DFT results

tetragonal TiZn3 (P4/mmm) by PBEsol => phonon-limited resistivity at 300 K 12 μΩ cm
orthorhombic Sn5Ge2Pb3 (Imm2) by r2SCAN => volume 35 Å³ per atom
hexagonal Ni3Si (P63/mmc) by r2SCAN => density 8.133 g/cm³, mean distance to the nearest neighbour 2.428 Å, lattice constant a 4.935 Å, lattice constant c 3.952 Å, shortest distance from Ni to another atom 2.428 Å; vs observed: Ni3Si (Pm-3m): density 7.91 g/cm³ (X-ray)
trigonal Sc2GaN3 (P-3m1), -1% biaxial strain parallel to (0001) by CHGNet 0.3.0 (machine-learned potential) => energy relative to the unstrained cell 1.919 meV/atom, mean in-plane stress, positive in tension -2.800 GPa